First-principles data

1. ZnCo2Ti (No. 123): r2SCAN energy of formation -0.28 eV/atom